formula	space group	theory	largest atomic moment [μB]	magnetisation [T]	lead of parallel spins over the best other order [meV per magnetic atom]
SnAgF6	P-1, triclinic	r2SCAN+rVV10	0.62	0.00	-2